Simulation summary

## cyclo[CCHCHCHCH]* + O* → cyclo[CCCHCHCH]* + OH* on Mo(110)
RPBE//rev-vdW-DF2 results
remark: not checked against measurements
reaction energy (each species adsorbed separately): 0.60 eV

## NiAl (nickel monoaluminide) in Pm-3m, cubic, vacancy-assisted copper migration, substitutional on the Al site, paired with an Al vacancy, chemical potentials limited by the elemental phases or spontaneous vacancy formation, competing compounds neglected
PBEsol on r2SCAN geometries results
remark: the same calculation in r2SCAN missed its lab check; diffusion in real samples may be far faster
activation energy of diffusion with equilibrium vacancies (Ni-rich): 3.26 eV
activation energy of diffusion with equilibrium vacancies (Al-rich): 4.38 eV

## polar orthorhombic (space group No. 29) Hf0.5Zr0.5O2 with Ge on 6.25% of cation sites and uncompensated V_O on 3.12% of the O sublattice, σ = 0, single SQS configuration, Hf15Zr15Ge2O62
HSE06 results
remark: not checked against measurements
Hill bulk modulus: 179 GPa
Hill shear modulus: 98 GPa

## α-beryllium monoxide, beryllium-site antimony (SbBe)
r²SCAN results
Bader charge of the Sb atom (defect charge +3): 3.00 e
Bader charge of the Sb atom (defect charge +2): 2.42 e
Bader charge of the Sb atom (defect charge +1): 1.98 e
Bader charge of the Sb atom (defect charge 0): 1.36 e
Bader charge of the Sb atom (defect charge -1): 0.70 e
Bader charge of the Sb atom (defect charge -2): 0.10 e